Calculated properties

We ran DFT-PBEsol on Be1 Hg1 Mg2 S5 Te1 Zn2 (P1, No. 1) and found that its ε$_s$ is 10.0.

We ran PET-OMat-S (machine-learned potential) on Al1 Cu1 Mo5 Ru1 (Pmm2, No. 25) and found that its lowest zone-centre optic mode frequency (negative when imaginary) is 113.0 cm⁻¹.

We ran DFT-r2SCAN on ordered AlP$_{0.75}$As$_{0.25}$ (R3m, No. 160) (biaxial ε$_∥$ = -0.5%, (0001) plane) and found that its cell length a is 3.885 Å, its c-axis length is 38.36 Å, its density is 2.739 g cm⁻³, its average nearest-neighbor distance is 2.376 Å, its distance from phosphorus to the closest atom in its first coordination shell is 2.368 Å and its maximum distance from P to its first-shell neighbors is 2.376 Å.

When Ag1 Al1 C4 N2 P2 (Cmm2, No. 35) is calculated with AM05, the harmonic mean of the directional hole effective masses is 2.125 m_e.

When NbRh3In2 (P4/mmm) is calculated with DFT-r2SCAN, the cell volume per atom is 16.2 Å³/atom.

When Cd1 Hg1 S1 Te1 (R3m, No. 160) (biaxial ε$_∥$ = -3.6%, (10$\bar{1}$0) plane) is calculated with DFT-PBEsol (remark: without LO-TO splitting), the maximum zone-center phonon frequency (no LO-TO splitting) is 290 cm⁻¹.

When ordered Cd$_{0.5}$Zn$_{0.5}$O (P$\bar{4}$m2, No. 115) (same cell size and shape as MgZnO$_2$) is calculated with DFT-PBEsol (remark: doubtful), the second-order elastic constant C$_{44}$ is -279.4 GPa.

We ran DFT-PBEsol on C3 Si2 Ti1 (P3m1, No. 156) (biaxial ε$_∥$ = +0.5%, (10$\bar{1}$0) plane) and found that its cell volume per atom is 11.3 Å³/atom.